compound & symmetry & system & functional & result \\
\hline
silver zinc gallium selenide (AgZnGaSe$_{3}$) & Cm, No. 8 & neutral Ga on the Ag site, 36-atom supercell & PBEsol & electronic density of states near the Fermi level (within about 0.4 eV) 0.035 states/eV per atom \\
Hf3PtS4Te4 & P2/m & neutral S interstitial, 24-atom cell & rVV10 & electronic density of states near the Fermi level (within about 0.4 eV) 0.269 states/eV per atom \\
Sr-Ca-Mg compound SrCa$_{2}$Mg$_{9}$ & R$\bar{3}$m, No. 166 & neutral Sr on the Mg site (site 2 of 3), 48-atom supercell & r2SCAN+D3(BJ)-ATM & electronic density of states near the Fermi level (within about 0.4 eV) 0.572 states/eV per atom \\
niobium molybdenum nitride (NbMoN) & P3m1, No. 156 & - & PBEsol & electronic density of states near the Fermi level (within about 0.4 eV) 0.611 states/eV per atom \\
Zr-Pt-Sn compound Zr$_{2}$Pt$_{9}$Sn & P4/mmm, No. 123 & neutral vacancy on the Pt sublattice (site 2 of 4), 24-atom supercell & r2SCAN+SOC & electronic density of states near the Fermi level (within about 0.4 eV) 0.232 states/eV per atom \\
LaTiO3 & R-3c & - & PBEsol & electronic density of states near the Fermi level (within about 0.4 eV) 0.470 states/eV per atom \\
Mn-Ir-Ga compound MnIr$_{4}$Ga$_{3}$ & I4/mmm, No. 139 & - & LDA & electronic density of states near the Fermi level (within about 0.4 eV) 0.351 states/eV per atom; spin polarization P close to the Fermi level 51.64 %; maximum local spin moment 3.610 Bohr magnetons \\
Ti-Nb-Al compound TiNb$_{2}$Al$_{9}$ & Fmmm, No. 69 & - & HSE06 & electronic density of states near the Fermi level (within about 0.4 eV) 0.233 states/eV per atom \\
ordered CrTeBr$_{0.5}$I$_{0.5}$ & - & freestanding sheet & PBEsol & electronic density of states near the Fermi level (within about 0.4 eV) 0.258 states/eV per atom; spin polarization P close to the Fermi level 74.47 %; maximum local spin moment 3.051 Bohr magnetons \\
UPd5Al2 & I4/mmm, tetragonal & substitutional Sn on the Al site (Sn_Al), dopant: Sn, 25% & r2SCAN & electronic density of states near the Fermi level (within about 0.4 eV) 0.564 states/eV per atom; spin polarization P close to the Fermi level 58.35 %; net magnetic moment of the simulation cell (spin only) 4.712 Bohr magnetons; maximum local spin moment 2.399 Bohr magnetons \\
Y2PdGa & Fm-3m & Hf substituting for Y, 1 in 16 & HISS & electronic density of states near the Fermi level (within about 0.4 eV) 0.406 states/eV per atom \\
Ti-Mo-Ru compound Ti$_{3}$MoRu$_{2}$ & P4/mmm, No. 123 & Fe-on-Ru substitution, 1 in every 8 substituted & PBEsol & electronic density of states near the Fermi level (within about 0.4 eV) 0.678 states/eV per atom \\
anti-CdI2-type dititanium oxide & P$\bar{3}$m1, No. 164 & W-on-Ti substitution, 1 in every 18 substituted & GFN1-xTB (tight binding) & electronic density of states near the Fermi level (within about 0.4 eV) 2.550 states/eV per atom \\
PtSSe & P3m1 & P substituting for S (site 3 of 4), 8.33% P & rev-vdW-DF2 & electronic density of states near the Fermi level (within about 0.4 eV) 0.206 states/eV per atom \\
GeSiCSn & Cm & Ga substituting for Si (site 3 of 3), 8.33% Ga & HSE06 & electronic density of states near the Fermi level (within about 0.4 eV) 0.064 states/eV per atom \\
Mo-Ru-Al compound Mo$_{5}$RuAl$_{2}$ & P$\bar{4}$m2, No. 115 & neutral interstitial C, 32-atom supercell & HISS & electronic density of states near the Fermi level (within about 0.4 eV) 0.427 states/eV per atom \\
Ba2AgGa4Ge3 & P-4m2 & - & LDA & electronic density of states near the Fermi level (within about 0.4 eV) 0.359 states/eV per atom \\
Fe13InGa2 & Amm2 & - & PBEsol & electronic density of states near the Fermi level (within about 0.4 eV) 0.858 states/eV per atom; spin polarization P close to the Fermi level -21.35 %; maximum local spin moment 2.429 Bohr magnetons; ΔH$_{mix}$ relative to Fe$_{13}$Ga$_{3}$ (Amm2) and Fe$_{13}$In$_{3}$ (Amm2) 17.04 meV/atom \\
Ir-Al compound IrAl$_{3}$ & P6$_{3}$/mmc, No. 194 & Sn-on-Ir substitution, Sn doping level: 25% & LDA & electronic density of states near the Fermi level (within about 0.4 eV) 0.226 states/eV per atom \\
MoW$_{2}$SiC$_{4}$ & P3m1, No. 156 & - & PBEsol & electronic density of states near the Fermi level (within about 0.4 eV) 0.498 states/eV per atom \\
Nb-Sn compound NbSn & Cmcm, No. 63 & - & HSE06 & electronic density of states near the Fermi level (within about 0.4 eV) 0.419 states/eV per atom \\
Ta$_{2}$Hf$_{3}$S$_{2}$Se$_{8}$ & Cm, No. 8 & - & HSE06+D3(BJ) & electronic density of states near the Fermi level (within about 0.4 eV) 0.223 states/eV per atom \\
scandium rhodium germanide (ScRhGe) & P$\bar{6}$2m, No. 189 & - & optB86b-vdW & electronic density of states near the Fermi level (within about 0.4 eV) 0.456 states/eV per atom \\
scandium manganese sulfide (Sc$_{3}$MnS$_{6}$) & R3, No. 146 & Y-on-Sc substitution (site 1 of 3), 1 in every 9 substituted & PBEsol & electronic density of states near the Fermi level (within about 0.4 eV) 0.273 states/eV per atom; spin polarization P close to the Fermi level 79.96 %; net magnetic moment of the simulation cell (spin only) 12 Bohr magnetons; maximum local spin moment 3.559 Bohr magnetons \\